Calculated properties

Pd₆Ac₂Si [Pmmn, No. 59] was studied in DFT (LDA), where its bulk modulus K equals 135 GPa. Within r2SCAN+rVV10, GaZnHgAgSe₄ [I4̄, No. 82] is found to have a bulk modulus K of 61 GPa. Within DFT-PBEsol, BiAl₇Zr₂Ba₂ [P3̄m1, No. 164] is found to have a bulk modulus K of 43 GPa. IrKGe [P4/nmm, No. 129] was studied in DFT (r2SCAN), where its bulk modulus K equals 28 GPa.